[HSE06] MoS₂, atomically thin sheet: ionization potential (IP) = 6.3 eV
[HSE06@PBE] WTe2, sheet, +3% biaxial strain in its plane: ionization potential (IP) = 4.9 eV
[PBE] PbBi₂Se₄, atomically thin sheet, uniaxial strain of +2% in the sheet plane, transverse to the shortest primitive vector: ionization potential (IP) = 5.9 eV
[HSE06] GaS, atomically thin sheet: ionization potential (IP) = 6.8 eV
[PBEsol] BiSbN2F2, sheet: ionization potential (IP) = 6.3 eV
[r2SCAN+rVV10] Pb2SSe, sheet (remark: doubtful): ionization potential (IP) = 4.5 eV
[PBEsol] SrBiSe₂F, atomically thin sheet: ionization potential (IP) = 5.2 eV
[PBEsol] ordered GeS₀.₅Se₀.₅, atomically thin sheet: ionization potential (IP) = 4.8 eV
[HSE06] Cd₂SbI, atomically thin sheet (remark: doubtful): ionization potential (IP) = 4.4 eV
[PBE] HfSe2, sheet, +0.8% uniaxial strain in its plane, at right angles to a shortest lattice vector: ionization potential (IP) = 5.8 eV